Calculated properties

When CdHfScZn [P4mm, no. 99] is calculated with DFT-r2SCAN, the atomic volume is 19.6 Å³ per atom. We ran DFT-r2SCAN on In4Ga2NPSb4 [Pmm2] and found that its mean nearest-neighbor distance d$_{NN}$(Ga) is 2.357 Å.